Simulation summary

formula	space group	functional	remark	mixing energy relative to Ca3GaO and Ba3GaO in the Pm-3m structure [meV/atom]
Ba5CaGa2O2	I4/mmm	r2SCAN	doubtful: the cell and its end members may not have kept one structure	22.67